Calculated properties

| compound | case | functional | remark | result |
|---|---|---|---|---|
| amorphous ternary oxide containing indium and zinc in a mole ratio of 1 to 3 | O atom (bonded to 1 In and 3 Zn; 3.95 Å from the defect) at interstitial H (charge +1; as a hydroxyl; nearest metals Zn at 2.3 Å, Zn at 2.4 Å, In at 2.6 Å, In at 2.8 Å and In at 2.9 Å) | DFT (r2SCAN) | not checked against measurements; a learned potential made the glass; without the cell's charged background, about 0.2 eV higher per unit of positive charge; with the core hole its sign may differ | initial-state O 1s binding energy relative to the average for oxygen in the defect-free film 0.18 eV; initial-state O 1s core-level binding energy shift relative to the same atom in the defect-free structure 0.23 eV |
| anatase TiO2(001) hydroxylated to 4.7 terminal OH groups/nm² | surface O atom (bonded to Ti, and to Ti of the adsorbate; 0.4 Å above the adsorbate-free surface's top heavy atom) beside the adsorbed product of the step O-Ti(C5Me5)(OMe)2* + H2O → O-Ti(C5Me5)(OH)(OMe)* + MeOH (earlier: Ti(C5Me5)(OMe)3 binds at O-H and loses OMe as MeOH), adsorbate coverage of 0.78 per nm² | PBEsol ΔSCF on r2SCAN+rVV10 geometries | its lab check passed, but had no case like this; the real surface's full reconstruction is left out; the product may have lower forms | O 1s core-level binding energy (CLBE, from the surface's pre-adsorption vacuum level, aligned to one measured peak) 535.52 eV; O 1s chemical shift referenced to the substrate's own O 1s line -0.17 eV |
| clean InSb(110) surface | reaction PH2C(CH3)3(g) → PHC(CH3)3* + H* (dissociative adsorption; PHC(CH3)3 goes to the In atom and H to the Sb atom) at two bonded surface atoms (bare In and bare Sb), 1.80 nm² slab cell | transition-state theory on ωB97M-V//r2SCAN+rVV10 | r2SCAN+rVV10 missed its lab check on barriers | log10 of the rate coefficient in s⁻¹ for crossing the barrier out of the adsorbed state at 300 °C -2.8; log10 of the rate coefficient in s⁻¹ for crossing the barrier out of the adsorbed state at 400 °C -0.4; log10 of the rate coefficient in s⁻¹ for crossing the barrier out of the adsorbed state at 500 °C 1.3 |
| reaction Al(C2H5)3Cl* + RuCl3* → Al(C2H5)2Cl* + Ru(C2H5)Cl3* on the Al/Ru-terminated RuAl(110) surface | - | harmonic transition-state theory on rev-vdW-DF2 | this method missed its lab check on barriers; the barrier may be far too high, as the path may not begin at the reactant's lowest pose; no saddle, as the path falls straight to the products | base-10 logarithm of the per-site reverse rate constant in s⁻¹ at 300 °C and unit coverages -4.1 |